Simulation summary

DFT-r2SCAN gives an H atom (neighbours In at 1.83 Å (which has 3 O), In at 1.97 Å (5 O); nearest O at 2.67 and 2.69 Å) at an O vacancy holding one H (charge +1; as H on metal; the missing O was bonded to 2 In and 1 Zn; nearest metals Zn at 2.1 Å, In at 2.1 Å, In at 2.1 Å, Ga at 3.0 Å and Zn at 3.5 Å) in InGaZnO4 quenched into the amorphous state at 3 K ps⁻¹ (remark: such values missed their lab check, which had only other elements; a learned potential made the glass) a quadrupole coupling C_Q of ²H of 0.060 MHz and a field-gradient asymmetry η of 0.24.

r2SCAN+rVV10 gives Bi adatom on free-standing monolayer 2H-WS2 (remark: not checked against measurements) a formation energy when neutral (from solid Bi) of 2.27 eV.

r2SCAN+rVV10 gives the reaction [C2H3O2]* + Ru(EtCp)2 → EtCp* + [C2H3O2]Ru(EtCp) (Ru(EtCp)2 = bis(ethylcyclopentadienyl)ruthenium) at a full inhibitor layer of acetic acid (bound by AcOH + OH* → C2H3O2* + H2O; 3.4 per nm²) on native oxide of tungsten, modeled as amorphous WO3 with 4.1 OH per nm² (1.46 nm² surface unit cell) (remark: not checked against measurements; from a constrained structure, not a true saddle; one patch of a glass that a learned potential made) a transition-state energy (relative to the separated reactants) of 2.11 eV and an activation barrier (from the adsorbed state) of 3.01 eV.

CCSD(T)//ωB97X-D3(BJ) predicts that the gas-phase ion-pair formation e⁻ + CBr2I2 → CBr2I⁺ + I⁻ + e⁻ (remark: not checked against measurements) has a thermochemical threshold energy at 0 K of 6.37 eV.

RPBE predicts that interstitial C at the Σ = 51 asymmetric grain boundary (1 -4 0)/(-10 -2 7) (48.9°) in bcc-Mo (123 sites prescreened with a machine-learned potential, this one at rank 104 from the most stable, 0.81 solute atoms per square nanometre) (remark: not checked against measurements) has a segregation energy from its most stable site in bulk Mo (negative if bound) of -0.14 eV.

optB88-vdW//r2SCAN+rVV10 predicts that the reaction Ru(dmbd)(CO)3 → Ru(dmbd)(CO)2* + CO* (Ru(dmbd)(CO)3 = tricarbonyl(2,3-dimethylbutadiene)ruthenium) at a full inhibitor layer of ethanol (bound by EtOH → C2H5O* + ½ H2; 4.7 per nm²) on clean (111) facet of Cu (1.48 nm² surface unit cell) (remark: not checked against measurements; the inhibitors move aside, over an unknown barrier) has a reaction energy (from the separated reactants to the adsorbed products) of 0.64 eV.

rev-vdW-DF2 predicts that the reaction HCl* → Cl* + H* on Si-terminated tetragonal MoSi2(112) precovered with 4.8 Cl per nm² (1.24 nm² surface supercell) (remark: this method missed its lab check on clean surfaces' barriers; the surface itself rearranges; the layer rearranges into a higher form than its reference, and a lower one may exist) has an activation barrier from the adsorbed reactant of 0.53 eV, a reverse activation barrier from the separately adsorbed products of 1.43 eV, an energy of the transition state relative to the gas-phase reactant of 0.30 eV and an energy of the transition state less that on the clean surface, both relative to the gas of 0.36 eV.

G0W0@r2SCAN + r2SCAN+rVV10 relaxation energies gives a Ge_Se center in alpha-arsenic triselenide (occupying 4e with 2 As neighbours at an average 2.43 Å) (remark: not converged with the cell's size; not checked against measurements) a transition level above valence band (+2/0) of 0.57 eV and a transition level above valence band (0/-1) of 1.40 eV.